Calculated properties

We ran CHGNet 0.3.0 (machine-learned potential) on KSmSe2 [R-3m, #166] (pressurized to 1 GPa) and found that its lowest zone-centre optic mode frequency (negative when imaginary) is 77.84 cm^-1.
When AgCuO2 [Pmmm] is calculated with PET-OMAD-S (machine-learned potential), the lowest zone-centre optic mode frequency (negative when imaginary) is 98.92 cm^-1.
When ordered Hg0.75Zn0.25S0.5Te0.5 [Pmm2, #25] ((001) in-plane biaxial strain of +2.4%) is calculated with r2SCAN meta-GGA, the lowest zone-centre optic mode frequency (negative when imaginary) is 16.93 cm^-1.
We ran PET-OMAD-S (machine-learned potential) on B5Al3P5As3 [P3m1] and found that its lowest zone-centre optic mode frequency (negative when imaginary) is 45.14 cm^-1.
When LaFeIrSi2 [I-4m2] is calculated with HSE06 hybrid DFT, the lowest zone-centre optic mode frequency (negative when imaginary) is 132.4 cm^-1.
We ran DFT (PBEsol) on NaAlSe2 [C2/c, #15] and found that its lowest zone-centre optic mode frequency (negative when imaginary) is 65.41 cm^-1.
When ordered Ga0.5Al0.5P [R3m, #160] is calculated with DFT (PBEsol), the lowest zone-centre optic mode frequency (negative when imaginary) is 89.78 cm^-1.
When Ca4N2HI [R-3m, #166] is calculated with PET-OMat-S (machine-learned potential), the lowest zone-centre optic mode frequency (negative when imaginary) is 53.06 cm^-1.
We ran DFT (PBEsol) on ordered Mg0.25Zn0.75O [P-4m2, #115] ((001) in-plane biaxial strain of +3%) and found that its lowest zone-centre optic mode frequency (negative when imaginary) is 110.8 cm^-1, its isotropic average of the lattice thermal conductivity tensor at 300 K is 28.04 W m⁻¹ K⁻¹, its lattice thermal conductivity perpendicular to the c axis at 300 K is 30.75 W m⁻¹ K⁻¹, its c-axis phonon thermal conductivity κph at T = 300 K is 22.60 W m⁻¹ K⁻¹ and its direction-averaged lattice contribution to the thermal conductivity at 300 K with every element isotopically pure is 30.02 W m⁻¹ K⁻¹.
We ran r²SCAN+D3(BJ) on LiVF6 [C2/m, #12] (+1.2% axial strain in the [001] direction) and found that its lowest zone-centre optic mode frequency (negative when imaginary) is -41.39 cm^-1, its one-third of the trace of the high-frequency dielectric tensor is 2.463 and its isotropically averaged refractive index n(λ → ∞) is 1.569.
When ordered BCl1.5I1.5 [Pm, #6] (pressurized to 3 GPa) is calculated with r²SCAN+D3(BJ), the lowest zone-centre optic mode frequency (negative when imaginary) is 39.24 cm^-1.
We ran HISS on ordered Ta0.5Nb0.5Ru2Pt [I4/mmm, #139] and found that its lowest zone-centre optic mode frequency (negative when imaginary) is 81.25 cm^-1.
When TaB2F8 [C2/m, #12] is calculated with rVV10, the lowest zone-centre optic mode frequency (negative when imaginary) is 47.99 cm^-1.
When VFeRhPt [Pmmm, #47] (+0.5% axial strain in the [001] direction) is calculated with PET-OMat-S (machine-learned potential), the lowest zone-centre optic mode frequency (negative when imaginary) is 97.04 cm^-1.
We ran HSE06 hybrid DFT on MgHgS2 [Pmn21] (on the lattice of MgHgSe2) and found that its lowest zone-centre optic mode frequency (negative when imaginary) is 26.49 cm^-1.
When Ba2AgCuS4 [C2/m, #12] (same cell size and shape as Sr2AgCuS4) is calculated with DFT (PBEsol), the lowest zone-centre optic mode frequency (negative when imaginary) is -63.73 cm^-1.
When NaFePb2O6 [R3, #146] is calculated with r2SCAN meta-GGA, the lowest zone-centre optic mode frequency (negative when imaginary) is 91.48 cm^-1.
We ran SevenNet-l3i5 (machine-learned potential) on SrAgPtSi2 [I-4m2] and found that its lowest zone-centre optic mode frequency (negative when imaginary) is 74.33 cm^-1.
When ordered Ba0.25Ca0.75O [Cmmm, #65] is calculated with DFT (PBEsol), the lowest zone-centre optic mode frequency (negative when imaginary) is 82.54 cm^-1.
When Ti6N [P-31m] (+1.5% biaxial strain in the (0001) plane) is calculated with GFN1-xTB (tight binding), the lowest zone-centre optic mode frequency (negative when imaginary) is 166.8 cm^-1.
When ordered ScSi0.5Ge0.5Se3 [R3, #146] is calculated with HSE06+D3(BJ), the lowest zone-centre optic mode frequency (negative when imaginary) is 81.03 cm^-1.
We ran HSE06 hybrid DFT on AuInTe4 [C2/m] (+3% biaxial strain in the (001) plane, other dimensions held) and found that its lowest zone-centre optic mode frequency (negative when imaginary) is 24.06 cm^-1.
We ran r2SCAN meta-GGA on Ti2V3C4 [C2/m, #12] (pressurized to 4 GPa) and found that its lowest zone-centre optic mode frequency (negative when imaginary) is 223.8 cm^-1.
We ran r2SCAN meta-GGA on LaLuCu2O4 [P-3m1, #164] and found that its lowest zone-centre optic mode frequency (negative when imaginary) is 50.64 cm^-1.